Relaxed structures from a DFT study of N on C's site at the C core of the basal 90° Shockley partial in SiC (P63mc)

They can include metastable forms and reference structures, such as a clean host or a free molecule. Learned potentials proposed many of the starting structures, and made any amorphous part.

The defect in the dipole's cell (C447NSi448, charge -1), relaxed in r2SCAN:
896
Lattice="19.5304 -20.1947 -1.4829 17.7455 20.1947 1.5496 0 0 12.3107" pbc="T T T"
C 7.015 -2.994 -0.056
Si 5.321 -2.24 -0.068
C 19.096 -17.971 -0.022
Si 20.897 -17.348 -0.018
C 20.981 -15.452 0.001
C 15.687 -15.423 -0.01
Si 17.462 -14.802 -0.002
Si 22.776 -14.83 0.008
C 17.498 -12.908 0.017
C 22.814 -12.922 0.029
Si 15.737 -12.275 0.016
Si 21.043 -12.289 0.026
Si 26.389 -12.321 0.049
C 10.428 -10.409 0.021
C 15.736 -10.396 0.031
C 21.052 -10.392 0.041
Si 13.964 -9.776 0.03
Si 19.274 -9.761 0.04
C 8.648 -7.94 0.007
C 13.943 -7.899 0.046
Si 10.414 -7.334 0.025
C 10.4 -5.466 0.037
C 31.811 -5.319 0.03
Si 6.929 -4.845 -0.013
Si 28.18 -4.578 0.037
C 33.732 -2.813 -0.001
C 28.17 -2.603 0.002
Si 31.965 -2.151 -0.019
C 26.399 -10.4 0.054
Si 24.62 -9.751 0.051
C 19.252 -7.864 0.056
C 24.616 -7.833 0.064
C 29.972 -7.828 0.052
Si 15.699 -7.257 0.054
Si 21.024 -7.232 0.063
Si 26.4 -7.181 0.066
C 15.648 -5.375 0.074
C 20.971 -5.34 0.082
C 26.384 -5.258 0.079
Si 12.14 -4.807 0.065
Si 17.395 -4.726 0.081
Si 22.74 -4.694 0.091
C 12.056 -2.926 0.088
C 17.281 -2.835 0.102
C 22.625 -2.8 0.12
Si 10.304 -2.376 0.136
Si 15.483 -2.214 0.104
Si 20.798 -2.187 0.111
Si 26.228 -2.076 0.13
C 15.267 -0.332 0.132
C 20.585 -0.303 0.13
Si 18.777 0.323 0.115
Si 13.422 0.271 0.159
Si 24.051 0.37 0.19
C 25.845 -0.22 0.298
C 9.873 -0.573 0.367
C 8.222 -0.547 1.181
C 29.618 -0.195 1.305
Si 4.682 0.298 1.437
Si 31.408 0.386 1.429
Si 18.241 -17.334 1.518
C 23.65 -15.467 1.549
C 18.326 -15.441 1.535
Si 14.832 -14.775 1.532
Si 20.11 -14.813 1.542
Si 7.765 -7.346 1.545
C 7.777 -5.495 1.532
C 4.426 -2.88 1.474
C 30.996 -2.76 1.533
Si 7.866 -2.374 1.469
Si 2.701 -2.212 1.474
Si 34.665 -2.186 1.533
Si 29.208 -2.052 1.502
C 2.872 -0.318 1.459
C 34.87 -0.292 1.498
Si 36.673 0.331 1.515
C 4.912 2.19 1.468
C 31.583 2.276 1.502
Si 6.758 2.771 1.467
Si 33.358 2.882 1.518
Si 28.166 3.023 1.526
C 6.811 4.68 1.51
C 28.179 4.872 1.541
Si 29.948 5.454 1.541
C 12.206 9.773 1.549
Si 10.429 10.433 1.543
C 15.799 12.308 1.532
C 21.1 12.285 1.539
Si 17.584 12.932 1.531
Si 22.871 12.893 1.542
Si 12.241 12.971 1.529
C 17.642 14.824 1.513
C 22.906 14.765 1.523
Si 14.097 15.483 1.508
Si 19.434 15.454 1.511
C 19.549 17.349 1.486
Si 17.806 17.995 1.482
C 14.855 -12.892 1.551
C 20.15 -12.913 1.561
C 25.486 -12.945 1.584
Si 13.091 -12.267 1.551
Si 18.383 -12.283 1.559
Si 23.712 -12.298 1.574
C 13.086 -10.4 1.565
C 18.389 -10.394 1.575
C 23.725 -10.39 1.586
Si 11.311 -9.795 1.56
Si 16.614 -9.764 1.574
Si 21.943 -9.756 1.584
Si 27.292 -9.752 1.596
C 11.297 -7.928 1.565
C 16.59 -7.875 1.59
C 21.929 -7.852 1.6
C 27.296 -7.821 1.602
Si 13.054 -7.29 1.582
Si 18.354 -7.243 1.597
Si 23.708 -7.212 1.606
Si 29.08 -7.174 1.59
C 13.016 -5.418 1.602
C 18.298 -5.356 1.616
C 23.668 -5.312 1.624
C 29.092 -5.238 1.578
Si 9.533 -4.905 1.597
Si 14.751 -4.748 1.613
Si 20.057 -4.714 1.624
Si 30.923 -4.662 1.566
Si 25.447 -4.647 1.629
C 9.545 -3.078 1.633
C 14.643 -2.858 1.635
C 19.939 -2.821 1.646
Si 12.854 -2.253 1.65
Si 18.13 -2.2 1.641
C 10.498 2.073 1.628
C 15.944 2.201 1.631
C 21.254 2.23 1.638
C 26.431 2.392 1.637
Si 12.296 2.755 1.625
Si 17.704 2.836 1.627
Si 22.99 2.879 1.64
C 12.234 4.663 1.593
C 17.618 4.726 1.603
C 22.924 4.763 1.608
Si 8.623 5.275 1.558
Si 14.017 5.323 1.593
Si 19.381 5.365 1.602
Si 24.665 5.435 1.595
C 8.635 7.214 1.553
C 13.991 7.235 1.574
C 19.341 7.259 1.581
C 24.645 7.305 1.577
C 29.954 7.324 1.559
Si 12.202 7.856 1.564
Si 17.558 7.878 1.575
Si 22.87 7.899 1.578
Si 28.18 7.927 1.562
C 17.551 9.77 1.557
C 22.858 9.772 1.563
Si 15.776 10.405 1.55
Si 21.089 10.4 1.558
Si 26.398 10.39 1.565
C 25.354 -2.747 1.666
Si 23.491 -2.157 1.664
C 12.566 -0.38 1.725
C 17.932 -0.316 1.654
C 23.226 -0.278 1.715
Si 16.114 0.308 1.657
Si 21.426 0.339 1.672
Si 10.671 0.172 1.834
Si 26.625 0.546 1.88
Si 7.459 0.209 2.792
Si 28.831 0.55 2.808
C 5.583 -0.357 2.925
C 7.002 -2.981 3.016
Si 5.322 -2.249 3.002
C 32.231 -0.263 2.982
Si 2.042 0.322 2.995
Si 34.029 0.349 3.031
C 7.671 2.106 2.992
C 2.226 2.215 3.007
C 29.007 2.397 3.044
Si 4.044 2.829 3.006
Si 30.766 2.945 3.048
Si 5.927 5.331 3.048
Si 16.777 15.465 3.048
C 16.889 17.362 3.026
C 19.094 -17.969 3.057
Si 20.894 -17.345 3.063
C 15.687 -15.423 3.068
C 20.979 -15.449 3.08
Si 17.462 -14.801 3.076
Si 22.774 -14.827 3.089
C 17.498 -12.907 3.094
C 22.813 -12.921 3.108
Si 15.736 -12.274 3.093
Si 21.042 -12.288 3.104
Si 26.389 -12.32 3.128
C 10.43 -10.409 3.098
C 15.735 -10.395 3.108
C 21.052 -10.391 3.119
C 26.399 -10.399 3.132
Si 13.963 -9.775 3.107
Si 19.273 -9.761 3.118
Si 24.62 -9.751 3.129
C 8.648 -7.949 3.086
C 13.94 -7.897 3.12
C 19.252 -7.864 3.133
C 24.616 -7.833 3.142
C 29.972 -7.828 3.13
Si 10.418 -7.349 3.11
Si 15.697 -7.256 3.129
Si 21.024 -7.232 3.141
Si 26.4 -7.181 3.144
C 10.411 -5.503 3.127
C 15.645 -5.374 3.148
C 31.811 -5.319 3.108
Si 6.93 -4.848 3.057
Si 12.138 -4.812 3.148
Si 28.18 -4.578 3.114
C 33.731 -2.813 3.078
C 28.17 -2.603 3.08
Si 31.965 -2.151 3.059
C 34.2 2.239 3.055
Si 9.539 2.679 3.131
C 9.526 4.619 3.113
C 14.938 4.708 3.138
C 20.28 4.739 3.146
C 25.547 4.835 3.135
C 30.811 4.819 3.074
Si 11.318 5.287 3.124
Si 16.71 5.351 3.137
Si 22.033 5.384 3.142
Si 27.301 5.47 3.091
C 11.31 7.215 3.106
C 16.673 7.251 3.117
C 21.998 7.27 3.12
C 27.296 7.331 3.099
Si 9.53 7.858 3.092
Si 14.884 7.869 3.11
Si 20.221 7.885 3.117
Si 25.521 7.918 3.112
C 9.537 9.785 3.083
C 14.882 9.77 3.092
C 20.208 9.768 3.099
C 25.512 9.779 3.105
Si 13.104 10.412 3.086
Si 18.438 10.403 3.093
Si 23.738 10.39 3.101
C 13.126 12.326 3.071
C 18.457 12.299 3.074
C 23.739 12.262 3.085
Si 14.919 12.942 3.068
Si 20.233 12.92 3.074
C 14.973 14.839 3.05
C 20.285 14.806 3.056
Si 22.066 15.425 3.056
C 20.971 -5.34 3.159
C 26.384 -5.258 3.157
Si 17.394 -4.726 3.156
Si 22.74 -4.694 3.169
C 12.081 -2.932 3.184
C 17.279 -2.835 3.175
C 22.626 -2.8 3.197
Si 10.315 -2.399 3.215
Si 15.48 -2.217 3.178
Si 20.799 -2.187 3.187
Si 26.227 -2.076 3.208
C 15.265 -0.334 3.2
C 20.588 -0.303 3.205
Si 13.428 0.274 3.235
Si 18.783 0.323 3.188
C 13.249 2.167 3.173
C 18.613 2.216 3.169
C 23.869 2.261 3.186
Si 15.021 2.814 3.164
Si 20.361 2.853 3.171
Si 25.571 2.973 3.173
Si 24.051 0.37 3.268
C 25.844 -0.22 3.376
C 9.893 -0.573 3.502
C 8.304 -0.556 4.205
C 29.617 -0.195 4.383
Si 7.89 -2.383 4.535
C 2.913 -0.318 4.519
Si 4.747 0.293 4.485
Si 31.407 0.386 4.507
C 4.93 2.185 4.535
Si 6.777 2.762 4.541
C 17.981 19.891 4.545
Si 18.24 -17.333 4.596
C 23.654 -15.472 4.624
C 18.325 -15.44 4.613
Si 14.832 -14.775 4.61
Si 20.109 -14.813 4.621
C 14.856 -12.892 4.629
C 20.15 -12.913 4.639
Si 13.092 -12.269 4.628
Si 18.383 -12.283 4.637
C 13.088 -10.403 4.642
Si 11.314 -9.802 4.64
C 11.303 -7.941 4.648
Si 7.766 -7.346 4.62
C 7.779 -5.494 4.606
Si 30.923 -4.662 4.644
C 4.431 -2.876 4.551
C 30.996 -2.76 4.611
Si 2.707 -2.212 4.55
Si 34.664 -2.186 4.612
Si 29.207 -2.052 4.58
C 34.866 -0.292 4.577
Si 36.668 0.333 4.596
C 31.583 2.276 4.58
Si 33.357 2.882 4.596
Si 28.166 3.023 4.604
C 6.818 4.674 4.584
C 28.179 4.872 4.619
Si 8.628 5.278 4.638
Si 29.948 5.454 4.618
C 8.636 7.215 4.631
C 29.954 7.323 4.637
Si 12.204 7.859 4.643
Si 28.181 7.927 4.639
C 12.207 9.775 4.627
C 17.551 9.77 4.635
C 22.857 9.768 4.642
Si 10.429 10.433 4.621
Si 15.776 10.405 4.628
Si 21.089 10.399 4.636
Si 26.398 10.385 4.644
C 15.799 12.308 4.61
C 21.099 12.284 4.617
Si 17.583 12.931 4.609
Si 22.87 12.89 4.62
Si 12.241 12.971 4.607
C 17.641 14.823 4.592
C 22.905 14.763 4.601
Si 14.097 15.483 4.586
Si 19.432 15.452 4.591
C 19.545 17.346 4.568
Si 17.803 17.995 4.564
C 25.488 -12.95 4.661
Si 23.714 -12.299 4.652
C 18.388 -10.394 4.653
C 23.726 -10.391 4.664
Si 16.614 -9.764 4.651
Si 21.944 -9.757 4.662
Si 27.292 -9.752 4.674
C 16.589 -7.875 4.666
C 21.929 -7.852 4.677
C 27.296 -7.821 4.679
Si 13.055 -7.294 4.661
Si 18.353 -7.243 4.674
Si 23.708 -7.212 4.684
Si 29.08 -7.174 4.668
C 13.022 -5.424 4.681
C 18.298 -5.356 4.692
C 23.667 -5.312 4.702
C 29.092 -5.238 4.655
Si 9.541 -4.913 4.672
Si 14.755 -4.75 4.692
Si 20.057 -4.714 4.701
Si 25.447 -4.647 4.707
C 9.559 -3.089 4.726
C 14.659 -2.861 4.716
C 19.941 -2.822 4.722
C 25.354 -2.747 4.743
Si 12.874 -2.257 4.732
Si 18.132 -2.201 4.716
Si 23.491 -2.157 4.741
C 17.941 -0.317 4.723
Si 16.131 0.308 4.724
C 10.518 2.081 4.707
C 15.95 2.202 4.704
C 21.253 2.23 4.716
C 26.431 2.392 4.714
Si 12.31 2.763 4.704
Si 17.707 2.837 4.703
Si 22.989 2.878 4.718
C 12.241 4.669 4.67
C 17.62 4.727 4.68
C 22.924 4.763 4.685
Si 14.022 5.328 4.671
Si 19.382 5.366 4.68
Si 24.665 5.434 4.672
C 13.994 7.238 4.652
C 19.342 7.259 4.659
C 24.645 7.304 4.655
Si 17.56 7.879 4.653
Si 22.87 7.897 4.657
C 12.602 -0.378 4.798
C 23.225 -0.278 4.793
Si 21.425 0.339 4.75
Si 10.72 0.18 4.937
Si 26.625 0.546 4.958
Si 7.508 0.203 5.873
Si 28.83 0.55 5.886
C 5.619 -0.359 5.988
C 19.097 -17.97 6.132
Si 20.899 -17.347 6.137
C 15.687 -15.423 6.146
Si 6.937 -4.842 6.131
C 7.017 -2.973 6.09
Si 5.336 -2.247 6.077
Si 31.964 -2.151 6.138
C 32.23 -0.263 6.061
Si 2.061 0.321 6.061
Si 34.027 0.349 6.109
C 7.692 2.101 6.065
C 2.234 2.214 6.079
C 34.199 2.24 6.134
C 29.007 2.397 6.121
Si 4.055 2.823 6.08
Si 30.766 2.945 6.126
Si 5.933 5.322 6.126
C 13.126 12.326 6.149
Si 14.919 12.942 6.146
C 14.973 14.839 6.128
C 20.287 14.807 6.133
Si 22.068 15.426 6.133
Si 16.776 15.464 6.127
C 16.888 17.361 6.106
C 20.981 -15.451 6.156
Si 17.462 -14.801 6.154
Si 22.777 -14.832 6.165
C 17.498 -12.907 6.172
C 22.814 -12.923 6.185
Si 15.737 -12.275 6.171
Si 21.042 -12.289 6.182
Si 26.39 -12.322 6.205
C 10.43 -10.41 6.178
C 15.736 -10.396 6.186
C 21.052 -10.392 6.197
C 26.4 -10.4 6.209
Si 13.964 -9.777 6.185
Si 19.273 -9.761 6.195
Si 24.621 -9.752 6.207
C 8.649 -7.949 6.163
C 13.942 -7.9 6.199
C 19.252 -7.864 6.211
C 24.617 -7.833 6.22
C 29.973 -7.828 6.208
Si 10.421 -7.352 6.188
Si 15.698 -7.258 6.208
Si 21.024 -7.232 6.218
Si 26.4 -7.181 6.222
C 10.417 -5.508 6.207
C 15.649 -5.377 6.227
C 20.971 -5.34 6.237
C 26.384 -5.258 6.235
C 31.811 -5.319 6.186
Si 12.144 -4.816 6.225
Si 17.397 -4.728 6.234
Si 22.74 -4.694 6.246
Si 28.18 -4.578 6.192
C 33.731 -2.813 6.156
C 28.169 -2.603 6.158
C 13.266 2.171 6.245
C 18.611 2.215 6.248
Si 9.561 2.68 6.212
Si 15.03 2.818 6.24
Si 20.36 2.852 6.249
C 9.533 4.622 6.19
C 14.943 4.711 6.215
C 20.279 4.739 6.224
C 25.547 4.835 6.213
C 30.811 4.819 6.152
Si 11.323 5.29 6.202
Si 16.713 5.353 6.215
Si 22.032 5.384 6.22
Si 27.301 5.47 6.169
C 11.312 7.217 6.183
C 16.675 7.252 6.195
C 21.998 7.269 6.199
C 27.297 7.331 6.177
Si 9.531 7.858 6.171
Si 14.886 7.87 6.188
Si 20.221 7.885 6.196
Si 25.521 7.916 6.19
C 9.537 9.785 6.161
C 14.883 9.771 6.17
C 20.208 9.768 6.178
C 25.512 9.776 6.184
Si 13.104 10.413 6.164
Si 18.438 10.404 6.171
Si 23.738 10.389 6.179
C 18.457 12.299 6.152
C 23.739 12.26 6.162
Si 20.234 12.92 6.152
C 12.095 -2.939 6.262
C 17.289 -2.838 6.254
C 22.625 -2.8 6.275
Si 10.333 -2.398 6.288
Si 15.495 -2.218 6.256
Si 20.797 -2.187 6.265
Si 26.227 -2.076 6.286
C 15.306 -0.334 6.263
C 20.585 -0.304 6.283
Si 13.49 0.276 6.291
Si 18.779 0.322 6.268
Si 24.05 0.37 6.346
C 23.869 2.261 6.264
Si 25.571 2.973 6.251
C 25.844 -0.22 6.454
C 9.95 -0.571 6.551
C 8.328 -0.553 7.303
C 29.617 -0.194 7.461
C 4.442 -2.873 7.627
Si 7.907 -2.37 7.613
Si 2.716 -2.21 7.625
C 2.917 -0.317 7.586
Si 4.76 0.288 7.556
Si 31.406 0.386 7.585
C 4.938 2.181 7.607
Si 6.79 2.74 7.623
C 19.55 17.348 7.644
Si 17.807 17.995 7.64
C 17.992 19.891 7.614
Si 18.242 -17.334 7.672
C 23.656 -15.476 7.7
C 18.326 -15.441 7.69
Si 14.832 -14.775 7.687
Si 20.11 -14.814 7.698
C 25.488 -12.951 7.736
C 14.856 -12.892 7.707
C 20.15 -12.914 7.716
Si 13.091 -12.268 7.706
Si 18.384 -12.283 7.715
Si 23.714 -12.301 7.728
C 13.087 -10.401 7.721
C 18.389 -10.394 7.73
C 23.726 -10.392 7.741
Si 11.313 -9.798 7.721
Si 16.614 -9.764 7.729
Si 21.944 -9.757 7.74
C 11.301 -7.934 7.732
C 16.59 -7.875 7.745
Si 7.767 -7.342 7.695
Si 13.057 -7.296 7.74
Si 29.079 -7.174 7.746
C 7.784 -5.491 7.681
C 29.092 -5.238 7.733
Si 9.546 -4.909 7.741
Si 30.923 -4.662 7.721
C 30.996 -2.76 7.689
Si 34.666 -2.186 7.689
Si 29.207 -2.052 7.657
C 34.871 -0.292 7.652
Si 36.675 0.332 7.669
C 31.583 2.276 7.658
Si 33.357 2.882 7.674
Si 28.166 3.023 7.682
C 6.824 4.663 7.661
C 12.248 4.673 7.746
C 28.179 4.872 7.697
Si 8.631 5.274 7.715
Si 14.025 5.329 7.749
Si 29.948 5.454 7.696
C 8.637 7.214 7.708
C 13.995 7.239 7.729
C 19.342 7.259 7.737
C 24.645 7.304 7.733
C 29.954 7.323 7.714
Si 12.205 7.858 7.721
Si 17.559 7.879 7.732
Si 22.87 7.897 7.735
Si 28.181 7.927 7.718
C 12.207 9.775 7.705
C 17.551 9.77 7.713
C 22.858 9.769 7.72
Si 10.43 10.433 7.699
Si 15.776 10.405 7.707
Si 21.089 10.4 7.714
Si 26.398 10.385 7.722
C 15.799 12.308 7.688
C 21.101 12.285 7.695
Si 17.584 12.931 7.688
Si 22.872 12.893 7.696
Si 12.241 12.971 7.685
C 17.642 14.823 7.669
C 22.91 14.767 7.677
Si 14.097 15.483 7.664
Si 19.434 15.453 7.668
Si 27.292 -9.752 7.751
C 21.929 -7.852 7.755
C 27.296 -7.822 7.757
Si 18.354 -7.243 7.752
Si 23.708 -7.212 7.761
C 13.026 -5.429 7.759
C 18.299 -5.356 7.771
C 23.667 -5.312 7.78
Si 14.76 -4.752 7.77
Si 20.057 -4.714 7.78
Si 25.447 -4.647 7.784
C 9.57 -3.092 7.803
C 14.668 -2.865 7.795
C 19.941 -2.822 7.801
C 25.354 -2.746 7.821
Si 12.89 -2.257 7.805
Si 18.133 -2.202 7.797
Si 23.49 -2.157 7.819
C 12.695 -0.378 7.82
C 17.936 -0.317 7.808
Si 16.122 0.306 7.812
Si 21.423 0.338 7.828
C 10.545 2.082 7.773
C 15.945 2.2 7.787
C 21.253 2.23 7.794
C 26.43 2.392 7.792
Si 12.318 2.767 7.776
Si 17.704 2.836 7.783
Si 22.989 2.878 7.796
C 17.619 4.726 7.759
C 22.924 4.763 7.764
Si 19.381 5.365 7.758
Si 24.665 5.434 7.751
C 23.223 -0.278 7.871
Si 10.853 0.173 7.949
Si 26.624 0.546 8.036
Si 7.581 0.171 9.03
Si 28.83 0.55 8.964
C 5.598 -0.356 9.057
C 32.231 -0.263 9.137
Si 2.065 0.318 9.133
C 19.098 -17.971 9.209
Si 20.9 -17.35 9.213
C 20.981 -15.453 9.233
C 15.687 -15.423 9.223
Si 17.462 -14.802 9.231
Si 22.778 -14.833 9.241
C 17.498 -12.908 9.25
Si 15.737 -12.275 9.249
C 8.65 -7.94 9.242
Si 6.941 -4.829 9.202
C 7.041 -2.969 9.17
C 33.731 -2.813 9.233
C 28.169 -2.603 9.235
Si 5.348 -2.231 9.154
Si 31.965 -2.151 9.215
Si 34.03 0.349 9.185
C 7.706 2.092 9.152
C 2.236 2.211 9.154
C 34.201 2.24 9.211
C 29.007 2.397 9.199
Si 4.058 2.816 9.153
Si 30.766 2.945 9.204
C 30.811 4.819 9.23
Si 5.934 5.32 9.199
Si 27.301 5.47 9.247
Si 9.531 7.856 9.248
C 9.537 9.784 9.238
C 14.883 9.77 9.248
Si 13.104 10.412 9.242
Si 18.439 10.404 9.249
C 13.126 12.326 9.227
C 18.458 12.3 9.23
C 23.741 12.264 9.24
Si 14.919 12.942 9.224
Si 20.236 12.922 9.23
C 14.974 14.839 9.206
C 20.291 14.809 9.21
Si 22.073 15.431 9.208
Si 16.777 15.465 9.204
C 16.89 17.362 9.182
C 22.814 -12.924 9.262
Si 21.043 -12.289 9.259
Si 26.39 -12.323 9.281
C 10.429 -10.409 9.256
C 15.736 -10.396 9.264
C 21.053 -10.392 9.274
C 26.4 -10.401 9.286
Si 13.964 -9.776 9.263
Si 19.274 -9.761 9.273
Si 24.621 -9.752 9.284
C 13.943 -7.899 9.279
C 19.252 -7.864 9.289
C 24.616 -7.833 9.297
C 29.972 -7.828 9.285
Si 10.419 -7.339 9.271
Si 15.699 -7.258 9.287
Si 21.024 -7.232 9.296
Si 26.4 -7.181 9.299
C 10.413 -5.479 9.294
C 15.649 -5.377 9.307
C 20.971 -5.34 9.315
C 26.384 -5.258 9.313
C 31.811 -5.319 9.263
Si 12.156 -4.816 9.301
Si 17.396 -4.727 9.314
Si 22.74 -4.694 9.324
Si 28.179 -4.578 9.27
C 12.093 -2.958 9.344
C 17.286 -2.837 9.335
Si 10.359 -2.337 9.31
Si 15.49 -2.217 9.339
Si 20.797 -2.187 9.344
Si 18.777 0.322 9.349
C 13.25 2.163 9.331
C 18.61 2.215 9.327
C 23.869 2.261 9.342
Si 9.557 2.662 9.276
Si 15.019 2.81 9.322
Si 20.359 2.852 9.327
Si 25.57 2.973 9.329
C 9.534 4.615 9.263
C 14.939 4.706 9.294
C 20.279 4.738 9.302
C 25.547 4.835 9.291
Si 11.321 5.285 9.278
Si 16.71 5.35 9.293
Si 22.032 5.384 9.298
C 11.312 7.215 9.261
C 16.673 7.25 9.273
C 21.998 7.27 9.277
C 27.296 7.331 9.255
Si 14.885 7.869 9.267
Si 20.221 7.885 9.274
Si 25.521 7.918 9.268
C 20.209 9.769 9.256
C 25.513 9.779 9.263
Si 23.739 10.392 9.256
C 22.625 -2.8 9.353
Si 26.227 -2.076 9.363
C 10.218 -0.571 9.427
C 15.281 -0.336 9.361
C 20.584 -0.304 9.363
Si 13.442 0.265 9.391
Si 24.05 0.37 9.424
C 25.843 -0.22 9.531
C 29.618 -0.195 10.538
C 7.915 -0.551 10.625
Si 4.746 0.279 10.634
Si 18.243 -17.334 10.75
C 4.44 -2.87 10.702
Si 7.827 -2.31 10.724
Si 2.713 -2.21 10.701
Si 29.208 -2.052 10.735
C 2.906 -0.319 10.667
C 34.871 -0.292 10.729
Si 36.676 0.331 10.745
Si 31.408 0.386 10.662
C 4.933 2.176 10.687
C 31.583 2.276 10.735
Si 6.782 2.747 10.693
C 6.819 4.667 10.735
C 17.643 14.824 10.746
Si 14.097 15.483 10.741
Si 19.436 15.455 10.744
C 19.552 17.349 10.718
Si 17.809 17.996 10.715
C 17.995 19.891 10.689
C 23.654 -15.474 10.777
C 18.326 -15.442 10.768
Si 14.832 -14.775 10.765
Si 20.111 -14.815 10.775
C 14.856 -12.892 10.784
C 20.151 -12.914 10.794
C 25.488 -12.949 10.813
Si 13.091 -12.268 10.784
Si 18.384 -12.284 10.792
Si 23.714 -12.3 10.805
C 13.087 -10.401 10.799
C 18.389 -10.394 10.808
C 23.726 -10.392 10.819
Si 11.313 -9.798 10.797
Si 16.615 -9.764 10.807
Si 21.944 -9.757 10.817
Si 27.292 -9.753 10.828
C 11.302 -7.934 10.806
C 16.59 -7.875 10.824
C 21.929 -7.852 10.833
C 27.296 -7.822 10.835
Si 7.774 -7.329 10.774
Si 13.058 -7.294 10.82
Si 18.354 -7.243 10.83
Si 23.708 -7.212 10.839
Si 29.079 -7.175 10.823
C 7.79 -5.46 10.761
C 13.024 -5.426 10.842
C 18.298 -5.356 10.85
C 29.092 -5.238 10.811
Si 9.539 -4.877 10.812
Si 14.756 -4.749 10.849
Si 30.923 -4.662 10.799
N 9.547 -3.041 10.849
C 30.996 -2.76 10.766
Si 34.666 -2.186 10.766
Si 33.358 2.882 10.751
Si 28.166 3.023 10.759
C 12.235 4.66 10.826
C 17.618 4.725 10.837
C 22.924 4.763 10.841
C 28.179 4.872 10.775
Si 8.628 5.27 10.787
Si 14.017 5.321 10.827
Si 19.38 5.365 10.836
Si 24.665 5.435 10.828
Si 29.948 5.454 10.774
C 8.637 7.211 10.785
C 13.992 7.234 10.807
C 19.341 7.258 10.815
C 24.645 7.305 10.811
C 29.954 7.324 10.792
Si 12.203 7.856 10.798
Si 17.559 7.878 10.809
Si 22.87 7.899 10.813
Si 28.18 7.927 10.795
C 12.206 9.773 10.783
C 17.551 9.77 10.791
C 22.859 9.772 10.798
Si 10.429 10.432 10.776
Si 15.776 10.405 10.784
Si 21.09 10.402 10.791
Si 26.398 10.39 10.8
C 15.8 12.308 10.766
C 21.103 12.288 10.773
Si 17.584 12.932 10.765
Si 22.875 12.898 10.773
Si 12.241 12.971 10.763
C 22.915 14.773 10.755
C 23.667 -5.312 10.857
Si 20.057 -4.714 10.858
Si 25.447 -4.647 10.862
C 14.656 -2.86 10.875
C 19.94 -2.822 10.88
C 25.354 -2.746 10.899
Si 12.873 -2.243 10.878
Si 18.131 -2.201 10.876
Si 23.49 -2.157 10.897
C 17.932 -0.317 10.889
C 23.224 -0.278 10.948
Si 16.114 0.307 10.895
Si 21.424 0.339 10.906
C 10.494 2.075 10.86
C 15.943 2.2 10.866
C 21.253 2.23 10.871
C 26.431 2.392 10.87
Si 12.292 2.746 10.859
Si 17.702 2.835 10.861
Si 22.989 2.878 10.874
C 12.597 -0.38 10.962
Si 10.632 0.164 10.99
Si 26.625 0.546 11.113
Si 28.831 0.55 12.041
Si 7.321 0.207 12.104
C 5.484 -0.35 12.221
C 32.232 -0.263 12.215
Si 2.057 0.318 12.216
C 7.643 2.105 12.246
C 2.232 2.21 12.233
Si 4.053 2.818 12.231
Si 34.031 0.348 12.263
C 34.201 2.239 12.288
C 29.007 2.397 12.277
Si 30.766 2.945 12.281
C 9.521 4.611 12.345
C 30.811 4.819 12.308
Si 5.931 5.324 12.275
Si 27.301 5.471 12.324
C 11.309 7.211 12.338
C 27.296 7.332 12.333
Si 9.529 7.856 12.325
Si 14.883 7.867 12.343
Si 25.521 7.919 12.345
C 9.537 9.783 12.316
C 14.882 9.769 12.325
C 20.209 9.769 12.332
C 25.513 9.78 12.339
Si 13.104 10.412 12.319
Si 18.438 10.404 12.326
Si 23.741 10.397 12.333
C 13.126 12.326 12.304
C 18.458 12.3 12.307
C 23.746 12.274 12.317
Si 14.919 12.942 12.301
Si 20.235 12.923 12.307
C 14.974 14.839 12.283
C 20.29 14.81 12.288
Si 22.073 15.433 12.286
Si 16.777 15.465 12.281
C 16.89 17.362 12.258
C 13.245 2.165 12.411
C 18.611 2.215 12.404
C 23.87 2.261 12.419
Si 9.519 2.661 12.359
Si 15.016 2.811 12.399
Si 20.36 2.852 12.405
Si 25.571 2.973 12.406
C 14.936 4.706 12.372
C 20.279 4.739 12.379
C 25.547 4.835 12.368
Si 11.314 5.28 12.355
Si 16.708 5.35 12.37
Si 22.032 5.384 12.376
C 16.672 7.25 12.35
C 21.998 7.27 12.354
Si 20.22 7.885 12.35
C 17.99 19.89 13.769
